Formula; Space group; Functional; Mean distance from the Y site to its 4 nearest neighbours [Å]
monoclinic YGa2AlN4; Pm; DFT (LDA); 2.176